DFT results

| Compound | Space group | Method | Result |
|---|---|---|---|
| potassium praseodymium dysprosium sulfide K3Pr2DyS6 | C2/m, No. 12 | r2SCAN+rVV10 | first-neighbor distance r(Dy–S) 2.77 Å; first-neighbor distance r(Pr–S) 2.87 Å; first-neighbor distance r(K–S) 3.17 Å |
| YTa2Co9 intermetallic | R-3m, No. 166 | DFT-r2SCAN | net magnetic moment μ 1.15 μB/atom |